First-principles data

| crystal | symmetry | theory | volume per atom [Å3/atom] |
|---|---|---|---|
| rhombohedral GaAuNCl | R3m | vdW-DF | 16.9 |
| rhombohedral NbZrN$_2$ | R$\bar{3}$m | PET-MAD-S 1.6 (machine-learned potential) | 11.5 |